Q: What does r2SCAN give for an O atom (bonded to 2 In and 1 Ga at 1.88 to 2.24 Å) in amorphous mixed oxide of indium, gallium and zinc in the atomic proportions 1:1:4 (melt-quench model no. 5, without defects) (remark: such values missed their lab check; a learned potential made the glass; the sign means little, as η is near 1)?
A: The oxygen-17 quadrupolar coupling C_Q is -3.86 MHz and the quadrupolar asymmetry parameter η_Q is 0.99.

Q: What does HSE06 on r²SCAN geometries give for an O atom (bonded to 2 Ga and 1 Zn; 3.32 Å from the defect) at interstitial H (charge +1; as a hydroxyl; nearest metals Ga at 2.4 Å, Ga at 2.6 Å, Ga at 2.6 Å, In at 2.6 Å and In at 2.9 Å) in amorphous mixed oxide of indium, gallium and zinc in the atomic proportions 3:2:1 (remark: such values missed their lab check; a learned potential made the glass; the sign means little, as η is near 1)?
A: The oxygen-17 quadrupolar coupling C_Q is 5.05 MHz.

Q: What does r2SCAN give for an O atom (neighbours Ga at 1.87 Å (which has 4 O), Zn at 1.90 Å (4 O), Zn at 2.03 Å (4 O); 3.64 Å from the defect) at an O vacancy (charge 0; the missing O was bonded to 1 Ga and 2 Zn; nearest metals Zn at 1.3 Å, Ga at 1.6 Å, Zn at 2.2 Å, Zn at 3.4 Å and Ga at 3.4 Å) in amorphous GaZnO_x (Ga/Zn = 1/2) (remark: such values missed their lab check; a learned potential made the glass)?
A: The oxygen-17 quadrupolar coupling C_Q is 4.46 MHz and the quadrupolar asymmetry parameter η_Q is 0.51.

Q: What does LAK on r²SCAN geometries give for an O atom (bonded to 1 In and 2 Ga; 2.91 Å from the defect) at an O vacancy holding one H (charge -1; as H on metal; the missing O was bonded to 1 In, 2 Ga and 1 Zn; nearest metals Zn at 2.1 Å, In at 2.2 Å, Ga at 2.2 Å, Ga at 2.8 Å and Zn at 3.1 Å) in amorphous mixed oxide of indium, gallium and zinc in the atomic proportions 1:4:1 (remark: such values missed their lab check; a learned potential made the glass; it may ionize in a larger cell; metals trap two of the electrons, and in HSE06 such forms are almost never as stable as charge +1)?
A: The oxygen-17 quadrupolar coupling C_Q is 5.73 MHz.

Q: What does LAK on r²SCAN geometries give for an O atom (bonded to 1 In and 3 Zn; 3.28 Å from the defect) at an O vacancy holding one H (charge +1; as H on metal; the missing O was bonded to 1 In and 2 Zn; nearest metals Zn at 1.7 Å, Zn at 1.9 Å, In at 2.2 Å, Zn at 3.3 Å and Zn at 3.5 Å) in amorphous In-Zn oxide (In:Zn = 1:1) (remark: such values missed their lab check; a learned potential made the glass)?
A: The oxygen-17 quadrupolar coupling C_Q is -2.52 MHz.

Task: estimate the r2SCAN result for an O atom (bonded to 2 In, 1 Ga and 1 Zn at 1.80 to 2.26 Å) in amorphous mixed oxide of indium, gallium and zinc in the atomic proportions 3:1:1 (melt-quench model no. 5, without defects) (remark: such values missed their lab check; a learned potential made the glass).
Answer: oxygen-17 quadrupolar coupling C_Q -2.25 MHz and quadrupolar asymmetry parameter η_Q 0.57

Q: What does HSE06 on r²SCAN geometries give for an O atom (bonded to 2 Ga and 1 Zn; 3.50 Å from the defect) at an O vacancy holding two H (charge 0; as two H on metals; the missing O was bonded to 3 In and 1 Ga; nearest metals Ga at 1.9 Å, In at 2.3 Å, In at 2.4 Å, In at 2.8 Å and Zn at 3.3 Å) in underdense amorphous InGaZnO4 of density 5.53 g/cm³ (remark: such values missed their lab check; a learned potential made the glass; includes a lasting rearrangement of the glass)?
A: The oxygen-17 quadrupolar coupling C_Q is 5.06 MHz.

Q: What does r2SCAN give for an O atom (bonded to 4 Zn; 2.07 Å from the defect) at interstitial H (charge +1; as a hydroxyl; nearest metals Zn at 2.4 Å, Zn at 2.5 Å, Zn at 2.5 Å, Zn at 2.6 Å and Zn at 2.6 Å) in amorphous InZnO_x (In/Zn = 1/5) (remark: such values missed their lab check; a learned potential made the glass; includes a lasting rearrangement of the glass)?
A: The oxygen-17 quadrupolar coupling C_Q is 2.72 MHz and the quadrupolar asymmetry parameter η_Q is 0.20.

Q: What does r2SCAN give for an O atom (bonded to 3 Ga; 2.91 Å from the defect) at an O vacancy (charge 0; the missing O was bonded to 3 Ga; nearest metals Ga at 1.6 Å, Ga at 1.7 Å, Ga at 2.3 Å, Ga at 2.9 Å and Ga at 3.1 Å) in amorphous InGaO_x (In/Ga = 1/2) (remark: such values missed their lab check; a learned potential made the glass)?
A: The oxygen-17 quadrupolar coupling C_Q is 5.85 MHz and the quadrupolar asymmetry parameter η_Q is 0.25.

Q: What does r2SCAN give for an O atom (bonded to 3 Ga; to 4 Ga without the defect; 2.82 Å from the defect) at an O vacancy holding one H (charge -1; as H on metal; the missing O was bonded to 3 Ga and 1 Zn; nearest metals Ga at 1.6 Å, Ga at 1.7 Å, Ga at 2.3 Å, Zn at 2.6 Å and Ga at 3.4 Å) in amorphous GaZnO_x (Ga/Zn = 5/1) (remark: such values missed their lab check; a learned potential made the glass; metals trap two of the electrons)?
A: The oxygen-17 quadrupolar coupling C_Q is -3.60 MHz and the quadrupolar asymmetry parameter η_Q is 0.71.

Task: estimate the r2SCAN result for an O atom (bonded to 2 Ga and 1 Zn; 3.40 Å from the defect) at an O vacancy holding one H (charge +1; as H on metal; the missing O was bonded to 1 Ga and 2 Zn; nearest metals Ga at 1.9 Å, Zn at 1.9 Å, Zn at 2.5 Å, Ga at 3.3 Å and Zn at 3.4 Å) in amorphous mixed oxide of indium, gallium and zinc in the atomic proportions 1:1:2 (remark: such values missed their lab check; a learned potential made the glass).
Answer: oxygen-17 quadrupolar coupling C_Q 4.91 MHz and quadrupolar asymmetry parameter η_Q 0.12

Q: What does HSE06 on r²SCAN geometries give for an O atom (bonded to 4 In; 3.80 Å from the defect) at an O vacancy (charge 0; the missing O was bonded to 3 In; nearest metals In at 1.9 Å, In at 2.0 Å, In at 2.3 Å, In at 2.5 Å and In at 3.4 Å) in In2O3 with an amorphous structure (remark: such values missed their lab check; a learned potential made the glass; it may ionize in a larger cell; includes a lasting rearrangement of the glass; the sign means little, as η is near 1)?
A: The oxygen-17 quadrupolar coupling C_Q is 2.90 MHz.

Q: What does HSE06 on r²SCAN geometries give for an O atom (bonded to 3 In; 3.65 Å from the defect) at an O vacancy with one H 2.6 Å away (charge -1; as H on metal; the missing O was bonded to 3 In; the metals nearest to the vacant site are In at 1.9 Å, In at 2.2 Å, In at 2.3 Å, In at 2.9 Å and Zn at 3.2 Å) in amorphous mixed oxide of indium, gallium and zinc in the atomic proportions 10:1:1 (remark: such values missed their lab check; a learned potential made the glass; it may ionize in a larger cell; metals trap two of the electrons, and in HSE06 such forms are almost never as stable as charge +1)?
A: The oxygen-17 quadrupolar coupling C_Q is 3.78 MHz.

Q: What does LAK on r²SCAN geometries give for an O atom (bonded to 2 In and 1 Ga; 2.69 Å from the defect) at interstitial H (charge -1; as a hydroxyl; nearest metals Ga at 2.4 Å, Ga at 2.5 Å, In at 2.6 Å, Ga at 2.7 Å and In at 2.9 Å) in amorphous mixed oxide of indium, gallium and zinc in the atomic proportions 2:3:1 (remark: such values missed their lab check; a learned potential made the glass; it may ionize in a larger cell; metals trap two of the electrons, and in HSE06 such forms are almost never as stable as charge +1)?
A: The oxygen-17 quadrupolar coupling C_Q is 4.99 MHz.

Q: What does r2SCAN give for an O atom (bonded to 1 In and 3 Zn at 1.95 to 2.16 Å) in amorphous InZnO_x (In/Zn = 1/2) (melt-quench model no. 6, without defects) (remark: such values missed their lab check; a learned potential made the glass)?
A: The oxygen-17 quadrupolar coupling C_Q is 2.19 MHz and the quadrupolar asymmetry parameter η_Q is 0.53.

Task: estimate the r2SCAN result for an O atom (bonded to 1 In and 3 Zn; 3.25 Å from the defect) at interstitial H (charge +1; as a hydroxyl; nearest metals In at 2.4 Å, Zn at 2.5 Å, In at 2.6 Å, In at 2.7 Å and In at 3.0 Å) in amorphous mixed oxide of indium, gallium and zinc in the atomic proportions 5:1:6 (remark: such values missed their lab check; a learned potential made the glass).
Answer: oxygen-17 quadrupolar coupling C_Q 2.39 MHz and quadrupolar asymmetry parameter η_Q 0.69

Q: What does r2SCAN give for an O atom (bonded to 2 In and 1 Ga; 3.13 Å from the defect) at interstitial H (charge -1; as a hydroxyl; nearest metals In at 2.5 Å, In at 2.7 Å, In at 2.8 Å, In at 3.2 Å and In at 3.3 Å) in amorphous mixed oxide of indium, gallium and zinc in the atomic proportions 4:1:1 (remark: such values missed their lab check; a learned potential made the glass; metals trap two of the electrons, and in HSE06 such forms are almost never as stable as charge +1; includes a lasting rearrangement of the glass)?
A: The oxygen-17 quadrupolar coupling C_Q is 5.44 MHz and the quadrupolar asymmetry parameter η_Q is 0.49.

Q: What does LAK on r²SCAN geometries give for an O atom (bonded to 2 In and 1 Ga; 3.37 Å from the defect) at an O vacancy (charge +2; the missing O was bonded to 2 In and 2 Ga; nearest metals In at 1.8 Å, Ga at 2.1 Å, In at 2.2 Å, Ga at 2.6 Å and Ga at 3.4 Å) in amorphous InGaO_x (In/Ga = 2/1) (remark: such values missed their lab check; a learned potential made the glass; includes a lasting rearrangement of the glass)?
A: The oxygen-17 quadrupolar coupling C_Q is -3.33 MHz.

Task: estimate the r2SCAN result for an O atom (bonded to 3 Ga and 1 Zn at 1.83 to 2.20 Å) in amorphous GaZnO_x (Ga/Zn = 1/1) (melt-quench model no. 6, without defects) (remark: such values missed their lab check; a learned potential made the glass).
Answer: oxygen-17 quadrupolar coupling C_Q -3.10 MHz and quadrupolar asymmetry parameter η_Q 0.72

Q: What does HSE06 on r²SCAN geometries give for an O atom (bonded to 3 Ga at 1.82 to 2.00 Å) in amorphous Ga-Zn oxide (Ga:Zn = 2:1) (defect-free, quenched sample 8) (remark: such values missed their lab check; a learned potential made the glass; the sign means little, as η is near 1)?
A: The oxygen-17 quadrupolar coupling C_Q is 4.92 MHz.

Task: estimate the LAK on r²SCAN geometries result for an O atom (bonded to 3 In and 1 Zn; 3.58 Å from the defect) at an O vacancy (charge 0; the missing O was bonded to 1 In, 1 Ga and 2 Zn; nearest metals Ga at 1.5 Å, Zn at 1.7 Å, Zn at 2.1 Å, In at 2.4 Å and Zn at 3.4 Å) in amorphous mixed oxide of indium, gallium and zinc in the atomic proportions 4:2:3 (remark: such values missed their lab check; a learned potential made the glass).
Answer: oxygen-17 quadrupolar coupling C_Q -2.06 MHz

Task: estimate the HSE06 on r²SCAN geometries result for an O atom (bonded to 2 In and 1 Zn at 1.91 to 2.26 Å) in amorphous InZnO_x (In/Zn = 2/1) (melt-quench model no. 4, without defects) (remark: such values missed their lab check; a learned potential made the glass).
Answer: oxygen-17 quadrupolar coupling C_Q 3.81 MHz

Task: estimate the r2SCAN result for an O atom (bonded to 3 In and 1 Zn; 3.05 Å from the defect) at an O vacancy (charge 0; the missing O was bonded to 1 In and 2 Ga; nearest metals Ga at 1.1 Å, Ga at 1.7 Å, In at 2.6 Å, In at 3.0 Å and Zn at 3.3 Å) in amorphous In-Ga-Zn oxide (In:Ga:Zn = 2:1:1) (remark: such values missed their lab check; a learned potential made the glass; the sign means little, as η is near 1).
Answer: oxygen-17 quadrupolar coupling C_Q 1.15 MHz and quadrupolar asymmetry parameter η_Q 0.97

Q: What does r2SCAN give for an O atom (neighbours Ga at 1.90 Å (which has 4 O), Zn at 1.99 Å (4 O), Zn at 2.07 Å (4 O), Zn at 2.10 Å (4 O); 2.2 Å from the defect) at an O vacancy (charge +2; the missing O was bonded to 2 Ga and 1 Zn; nearest metals Ga at 2.0 Å, Zn at 2.5 Å, Zn at 3.1 Å, Ga at 3.2 Å and Zn at 3.4 Å) in amorphous mixed oxide of indium, gallium and zinc in the atomic proportions 1:3:6 (remark: such values missed their lab check; a learned potential made the glass; includes a lasting rearrangement of the glass)?
A: The oxygen-17 quadrupolar coupling C_Q is -2.93 MHz and the quadrupolar asymmetry parameter η_Q is 0.64.

Task: estimate the HSE06 on r²SCAN geometries result for an O atom (bonded to 2 Ga and 1 Zn; 2.81 Å from the defect) at interstitial H (charge +1; as a hydroxyl; nearest metals Zn at 2.4 Å, In at 2.5 Å, Zn at 2.6 Å, Ga at 2.8 Å and Zn at 3.5 Å) in amorphous mixed oxide of indium, gallium and zinc in the atomic proportions 1:3:2 (remark: such values missed their lab check; a learned potential made the glass).
Answer: oxygen-17 quadrupolar coupling C_Q 5.75 MHz

Q: What does HSE06 on r²SCAN geometries give for an O atom (bonded to 2 In and 2 Zn; 3.84 Å from the defect) at an O vacancy holding one H (charge +1; as H on metal; the missing O was bonded to 3 In and 1 Zn; nearest metals In at 2.0 Å, In at 2.3 Å, Zn at 2.6 Å, In at 2.7 Å and In at 3.6 Å) in amorphous InZnO_x (In/Zn = 1/3) (remark: such values missed their lab check; a learned potential made the glass)?
A: The oxygen-17 quadrupolar coupling C_Q is 1.89 MHz.

Q: What does HSE06 on r²SCAN geometries give for an O atom (bonded to 2 In and 2 Zn; 3.23 Å from the defect) at an O vacancy with one H 2.9 Å away (charge -1; as H on metal; the missing O was bonded to 2 Ga and 1 Zn; the metals nearest to the vacant site are In at 2.1 Å, In at 2.1 Å, Zn at 2.2 Å, Zn at 3.3 Å and Ga at 3.4 Å) in amorphous In-Ga-Zn oxide (In:Ga:Zn = 2:1:2) (remark: such values missed their lab check; a learned potential made the glass; it may ionize in a larger cell; metals trap two of the electrons, and in HSE06 such forms are almost never as stable as charge +1; includes a lasting rearrangement of the glass)?
A: The oxygen-17 quadrupolar coupling C_Q is 2.46 MHz.

Q: What does LAK on r²SCAN geometries give for an O atom (bonded to 1 In and 2 Ga; 2.38 Å from the defect) at an O vacancy holding one H (charge -1; as H on metal; the missing O was bonded to 1 In and 2 Ga; nearest metals Ga at 1.7 Å, In at 1.8 Å, Ga at 2.2 Å, Ga at 3.2 Å and Ga at 3.3 Å) in amorphous InGaO_x (In/Ga = 1/5) (remark: such values missed their lab check; a learned potential made the glass; metals trap two of the electrons, and in HSE06 such forms are almost never as stable as charge +1)?
A: The oxygen-17 quadrupolar coupling C_Q is 4.73 MHz.

Task: estimate the r2SCAN result for an O atom (bonded to 2 In and 1 Ga; 3.83 Å from the defect) at interstitial H (charge -1; as H on metal; nearest metals Ga at 1.8 Å, In at 1.9 Å, In at 3.0 Å, In at 3.6 Å and In at 3.7 Å) in amorphous InGaO_x (In/Ga = 1/1) (remark: such values missed their lab check; a learned potential made the glass; usually not the lowest form at this charge; includes a lasting rearrangement of the glass).
Answer: oxygen-17 quadrupolar coupling C_Q -2.54 MHz and quadrupolar asymmetry parameter η_Q 0.80

Task: estimate the HSE06 on r²SCAN geometries result for an O atom (bonded to 3 In and 1 Ga at 2.10 to 2.21 Å) (the lower in coupling of 2 such) in amorphous In-Ga oxide (In:Ga = 3:1) (defect-free, quenched sample 8) (remark: such values missed their lab check; a learned potential made the glass).
Answer: oxygen-17 quadrupolar coupling C_Q -1.77 MHz

Q: What does r2SCAN give for an O atom (bonded to 2 In, 1 Ga and 1 Zn at 1.87 to 2.50 Å) in amorphous mixed oxide of indium, gallium and zinc in the atomic proportions 1:2:1 (melt-quench model no. 6, without defects) (remark: such values missed their lab check; a learned potential made the glass; the sign means little, as η is near 1)?
A: The oxygen-17 quadrupolar coupling C_Q is 2.52 MHz and the quadrupolar asymmetry parameter η_Q is 1.

Q: What does r2SCAN give for an O atom (bonded to 3 Zn at 1.91 to 1.95 Å) in amorphous GaZnO_x (Ga/Zn = 1/5) (melt-quench model no. 7, without defects) (remark: such values missed their lab check; a learned potential made the glass)?
A: The oxygen-17 quadrupolar coupling C_Q is 2.53 MHz and the quadrupolar asymmetry parameter η_Q is 0.76.